DFT results

PBE+U run on Gd6Pd7Ga8Al8 (space group Fm-3m) finished: a-axis lattice constant = 12.90 angstrom